DFT results

BiO2 (P42/mnm), started as Imma
functional: DFT-r2SCAN
DOS within ~0.4 eV of E_F: 0.340 states/eV per atom
total energy with respect to the rutile-type structure: -1.37 meV/atom

TaPtSi (Pnma)
functional: DFT-HSE06
theoretical band gap E_g: 0.00 eV